{"formula": "C6H4Cl2CuN2S", "sg": "P21/m", "case": "(001) surface, ending in 2 H over half a plane of C and C2H2", "xc": "r²SCAN+rVV10", "out-of-plane displacement of outer hydrogen atoms (positive away from the slab centre) [angstrom]": 0.04}
{"formula": "CoIr3", "sg": "C2/m", "case": "(001) surface, ending in half a plane of Co over Ir", "xc": "r2SCAN", "out-of-plane displacement of outer cobalt atoms (positive away from the slab centre) [angstrom]": -0.19}
{"formula": "B2AsP", "sg": "I-42d", "case": "(110) surface, ending in B2AsP over B2AsP", "xc": "r2SCAN", "out-of-plane displacement of outer boron atoms (positive away from the slab centre) [angstrom]": -0.36, "out-of-plane displacement of outer arsenic atoms (positive away from the slab centre) [angstrom]": 0.20, "out-of-plane displacement of outer phosphorus atoms (positive away from the slab centre) [angstrom]": 0.10}
{"formula": "hexagonal LaAu2", "sg": "P6/mmm", "case": "(10-11)-oriented surface, terminated by Au over La", "xc": "r2SCAN", "out-of-plane displacement of outer gold atoms (positive away from the slab centre) [angstrom]": -0.22}
{"formula": "SrLaO", "sg": "C2/m", "case": "(001) surface, ending in LaO over Sr, Sr, LaO and LaO", "xc": "r²SCAN+rVV10", "out-of-plane displacement of outer oxygen atoms (positive away from the slab centre) [angstrom]": 0.02, "out-of-plane displacement of outer lanthanum atoms (positive away from the slab centre) [angstrom]": -0.07}
{"formula": "SrMg11Ag", "sg": "C2/m", "case": "(010) surface, ending in half a plane of Mg over 2 Mg and 2 Mg", "xc": "r2SCAN", "out-of-plane displacement of outer magnesium atoms (positive away from the slab centre) [angstrom]": -0.09}
{"formula": "cubic Mn2Al3", "sg": "P4_132", "case": "(110)-oriented surface, terminated by half a layer of Al over Al", "xc": "r2SCAN", "out-of-plane displacement of outer aluminum atoms (positive away from the slab centre) [angstrom]": -0.13}
{"formula": "beta-AgAlO2", "case": "(010)-oriented surface, terminated by O over AgAl", "xc": "r2SCAN", "out-of-plane displacement of outer oxygen atoms (positive away from the slab centre) [angstrom]": -0.01}